Crystal  Space group  System  Theory  Remark  Formation energy E_f [eV]
RbKAgP  Amm2, No. 38  P(Ag) (q = 0) defect, supercell size: 32 atoms, reference: pure elements  HSE06  doubtful: it includes the strain energy of another functional's geometry  0.87
Mo2Ru4CuAl  R-3m  neutral Mo vacancy, 32-atom cell, from the pure elements  PBEsol  -  3.09